DFT results

[r2SCAN] Pt9ZnAl2 (P4/mmm): unscreened intraband plasma energy = 5.35 eV, unscreened plasma energy (minimum over polarisation directions) = 5.10 eV, lowest bulk plasmon energy = 21.33 eV, total solar absorptance of an opaque surface = 38 %, light transmittance τv of a 10 nm layer = 11 %, hyperbolic bandwidth = 0.00 eV
[r2SCAN] Sc₂ZrZn₅ (No. 139): net magnetization = 0.07 Bohr magnetons per atom
[r2SCAN] Ho2Ru3Ge5 (Ibam): first-neighbor distance r(Ru–Ge) = 2.40 angstrom, first-neighbor distance r(Ho–Ge) = 2.97 angstrom
[r2SCAN] Li₃TaO₄ (No. 139): per-atom electron population of the occupied Ta(5d) states = 2.4, band center ε_5d − E_VBM of occupied Ta states = -3.97 eV, per-atom electron population of the occupied O(2p) states = 5.1, band center ε_2p − E_VBM of occupied O states = -2.37 eV